According to GGA-PBEsol, CuAl2-type Ta2Ni (remark: doubtful: it includes the strain energy of another functional's geometry) has a heat of formation of -0.26 eV per atom. At the GGA-PBEsol level, Cu2InScO4 [P312, trigonal] shows a heat of formation of -1.74 eV per atom. According to GGA-PBEsol, PdCuSn2 [P-3m1] has a heat of formation of -0.31 eV per atom. According to GGA-PBE, W2TiRuO8 [P2/m] has a heat of formation of -1.99 eV per atom. According to r²SCAN, PbCr2GeO6 [P4mm, tetragonal] (remark: doubtful: it includes the strain energy of another functional's geometry) has a heat of formation of -1.67 eV per atom. According to BLYP, BaSnZr2O6 [Amm2, orthorhombic] has a heat of formation of -3.07 eV per atom. At the PET-OMat-S (machine-learned potential) level, Pb7S5Te2 [C2/m, monoclinic] shows a heat of formation of -0.49 eV per atom. According to RPBE, Nb3VN4 [P-6m2, hexagonal] (remark: doubtful: it includes the strain energy of another functional's geometry) has a heat of formation of -1.14 eV per atom. At the GGA-PBE level, Ca3SbVO7 [I4mm, tetragonal] shows a heat of formation of -2.39 eV per atom. According to MACE-MPA-0 (machine-learned potential), Co3Ni2Si10 [C2/m, monoclinic] has a heat of formation of -0.45 eV per atom. According to TPSS, CoPdGeSi [Pmn2_1, orthorhombic] (remark: doubtful: it includes the strain energy of another functional's geometry) has a heat of formation of -0.39 eV per atom. At the SevenNet-0 (machine-learned potential) level, AsNbO4 [P-4m2, tetragonal] shows a heat of formation of -1.68 eV per atom. According to PET-OMat-S (machine-learned potential), LuAg2 [I4/mmm] has a heat of formation of -0.35 eV per atom. At the optB86b-vdW level, MnNi2Si [Fm-3m, cubic] shows a heat of formation of -0.34 eV per atom. According to GGA-PBEsol, Na4OsN2S [P4/mmm, tetragonal] has a heat of formation of -0.37 eV per atom. At the MS2 level, ScAl2BSb4 [P3m1, trigonal] (remark: doubtful: it includes the strain energy of another functional's geometry) shows a heat of formation of 0.07 eV per atom. At the MACE-MPA-0 (machine-learned potential) level, Sn4STe3 [Pm, monoclinic] shows a heat of formation of -0.32 eV per atom. At the GGA-PBE level, LuCr4Cd8 [I4/mmm] shows a heat of formation of 0.23 eV per atom. At the revTPSS level, a nanosheet of Sc4Se3Te3 (remark: doubtful: it includes the strain energy of another functional's geometry) shows a heat of formation of -1.48 eV per atom. According to GGA-PBEsol, Ba2BiNbO6 [Amm2] has a heat of formation of -2.50 eV per atom. At the PET-OMAD-S (machine-learned potential) level, Cu2ZnPbS4 [Pmn21] shows a heat of formation of -0.38 eV per atom. According to r²SCAN, Y5Si3Ge [P6_3/mcm, hexagonal] has a heat of formation of -0.76 eV per atom. At the SevenNet-l3i5 (machine-learned potential) level, Ag4TeO5 [P-1, triclinic] shows a heat of formation of -0.45 eV per atom. According to GGA-PBE, Ta2S5 [Pmmn, orthorhombic] (remark: doubtful: it relaxed to a cell whose proportions differ from the given one's by over 8%) has a heat of formation of -0.78 eV per atom.